Computed values

otherwise H-covered Si(001)-2×1, with its top layer of Ge, reaction GeH2C4H9* → GeH3* + CH2C(CH3)2(g) (β-hydride elimination; the group's β H atom goes to the Ge atom that bore the alkyl) at the two atoms of one dimer (Ge-GeH2C4H9 and Ge-H), cell area 2.36 nm²; HSE06-D3(BJ)//r²SCAN+rVV10 with a ωB97M-V cluster correction (remark: not checked against measurements); activation energy E_a 3.59 eV; back-reaction barrier from the surface-bound products 2.60 eV
Si(100)-(2×1), with one H on each dimer atom, reaction Si-H* + Ti(C5Me5)(OMe)3 → Si-Ti(C5Me5)(OMe)2* + MeOH (ligand exchange on a hydrogen-ended surface), 1.18 nm² cell; rev-vdW-DF2//r²SCAN+rVV10 (remark: not checked against measurements; the saddle may be that of another motion); transition-state energy above the adsorbed reactants 1.15 eV; energy of the transition state with respect to the infinitely separated reactants 0.44 eV; back-reaction barrier from the surface-bound products 0.03 eV; overall ΔE‡ including the desorption step (greatest rise from any state to any that follows it) 1.26 eV
low-cristobalite SiO2(101) with 4.9 F per nm², ligand transfer F* + BF2Cl → Cl* + BF3, which hands Cl to a top Si atom (originally bonded to 3 O and 1 F), 1.63 nm² supercell; RPBE//r²SCAN+rVV10 (remark: r2SCAN+rVV10 missed its lab check on barriers); ΔE‡ relative to the adsorbed state 1.41 eV; E_TS relative to the separated reactants 1.57 eV; energy barrier of the back reaction from the adsorbed products 1.46 eV; E_a,overall (largest rise from any state to a later one, incl. desorption) 1.57 eV
bare InAs(001)-β2(2×4), reaction AsH2C(CH3)3(g) → AsHC(CH3)3* + H* (dissociative adsorption; AsHC(CH3)3 goes to the In atom and H to the As atom) at a threefold atom at the trench's edge and the dimer atom that it bears (bare In and bare As), 2.96 nm² supercell; r²SCAN+rVV10 (remark: this method missed its lab check on barriers); transition-state energy relative to the adsorbed state 1.08 eV; TS energy vs. separated reactants 0.06 eV; barrier for the reverse reaction 0.98 eV